Simulation summary

Ge2N2O in Cmc21, (010) surface, 8.8 Å film
functional: DFT-PBE
surface energy per unit area: 1.45 J m-2

CuAl3(010) in C2/m, #12, 8.4 Å film
functional: DFT-PBEsol
surface energy per unit area: 1.12 J m-2

CoNiGeSi in P21, (100) surface, 13.7 Å film
functional: MACE-MPA-0 (machine-learned potential)
surface energy per unit area: 1.01 J m-2

LuNi4P2(001) in P4_2/mnm, #136, 8.9 Å film
functional: DFT-PBEsol
surface energy per unit area: 2.15 J m-2

Mg3P2(11-20) in P-3m1, #164, 8.3 Å film
functional: DFT-PBE
remark: doubtful: it includes the strain energy of another functional's geometry
surface energy per unit area: 0.84 J m-2

Rb3Bi(0001) in P6_3/mmc, #194, 17.4 Å film
functional: WC
surface energy per unit area: 0.23 J m-2

Co2HfSi2 in I4/mmm, (100) surface, 5.5 Å film
functional: DFT-PBE
remark: doubtful: it includes the strain energy of another functional's geometry
surface energy per unit area: 2.59 J m-2

PtNi2(001) in Immm, #71, 11.6 Å film
functional: DFT-PBE
remark: doubtful: it includes the strain energy of another functional's geometry
surface energy per unit area: 2.43 J m-2

alpha-quartz SiO2(0001), 9.1 Å film
functional: DFT-PBE
remark: doubtful: it includes the strain energy of another functional's geometry
surface energy per unit area: 2.25 J m-2
experiment: SiO2 (quartz, P3121): mean surface energy = 0.78 J/m² (powder)

CuCoAl2(110) in P4/mmm, #123, 8.0 Å film
functional: DFT-PBE
remark: doubtful: it includes the strain energy of another functional's geometry
surface energy per unit area: 1.47 J m-2

3R-CaSi2(11-20), 7.6 Å film
functional: DFT-PBEsol
surface energy per unit area: 1.20 J m-2

GeSiO4(001) in P-42_1m, #113, 5.6 Å film
functional: DFT-PBE
remark: doubtful: it includes the strain energy of another functional's geometry
surface energy per unit area: 0.60 J m-2

Li2VAlO4 in Pmmn, (100) surface, 6.0 Å film
functional: CHGNet 0.3.0 (machine-learned potential)
surface energy per unit area: 0.40 J m-2

SrLaI4(001) in C2/c, #15, 12.4 Å film
functional: DFT-PBEsol
remark: doubtful: it includes the strain energy of another functional's geometry
surface energy per unit area: 0.36 J m-2

TaWN2 in Imm2, (100) surface, 5.8 Å film
functional: DFT-r2SCAN
remark: doubtful: it includes the strain energy of another functional's geometry
surface energy per unit area: 2.56 J m-2

SrLaPd4As4 in C2/m, (010) surface, 8.6 Å film
functional: DFT-PBEsol
surface energy per unit area: 1.04 J m-2